{"compound": "(113)[1-10] symmetric tilt grain boundary in C11b WSi2", "method": "PBEsol + spin-orbit coupling + Landauer transport", "remark": "the same calculation in r2SCAN missed its lab check on pure metals' clean boundaries; sensitive to the cell, as the crystal has few channels", "AR [fΩ m²]": 18.4, "mean electron reflectivity [%]": 74.6, "ballistic Landauer conductance per unit area [×10¹⁵ S/m²]": 0.04049}